Compound  Space group  System  experiment  Method  Remark  Result
Cu2TeSe  P-6m2  -2% biaxial strain in the (0001) plane  -  DFT (PBE)  -  lattice parameter along the a axis 3.971 Å; c 5.523 Å; mass density 7.345 g cm⁻³; nearest-neighbor distance averaged over all atoms 2.644 Å; min. Te–1NN distance 2.716 Å; longest Te bond length in the first coordination shell 2.716 Å
Sm3Mn4Co7B4  Cmmm, No. 65  -  -  DFT (PBE)  -  lattice parameter along the a axis 5.150 Å; lattice constant b 8.802 Å; c 9.989 Å
S  C2/m  -  -  r2SCAN meta-GGA  doubtful  lattice parameter along the a axis 7.096 Å; c 4.828 Å; average distance from the S site to its 6 nearest neighbors 2.792 Å
Ba3Ti2SnO9  Cmmm, No. 65  -  -  DFT (PBE)  -  lattice parameter along the a axis 5.751 Å; lattice constant b 17.25 Å; c 4.083 Å; mass density 6.317 g cm⁻³; nearest-neighbor distance averaged over all atoms 2.167 Å
ilmenite-type MnGeO3  R-3, No. 148  -  a = 5.013 Å (ilmenite, high-pressure phase)  PBE+U  -  lattice parameter along the a axis 5.094 Å; c 14.56 Å
RuCoNi2Si8  P2/m, No. 10  -  -  DFT-LDA  -  lattice parameter along the a axis 6.637 Å; lattice constant b 3.773 Å; c 6.637 Å; mass density 5.346 g cm⁻³; nearest-neighbor distance averaged over all atoms 2.300 Å; interaxial angle β in the conventional cell 110.2 deg
SiC  Cm, No. 8  -  SiC (carborundum): density = 3.17 g/cm³  DFT (PBEsol)  -  lattice parameter along the a axis 10.83 Å; lattice constant b 2.903 Å; c 5.605 Å; mass density 3.078 g cm⁻³; nearest-neighbor distance averaged over all atoms 1.722 Å; interaxial angle β in the conventional cell 100.8 deg
Pr6IrNi6Ga16  Fm-3m, No. 225  -  -  DFT (PBE)  -  lattice parameter along the a axis 12.76 Å